Computed values

orthorhombic Ta5WAs6 in Amm2 by vdW-DF-C09 (remark: doubtful: it includes the strain energy of another functional's geometry) -> mixing energy relative to WAs and TaAs in the Cmcm structure -13.41 meV/atom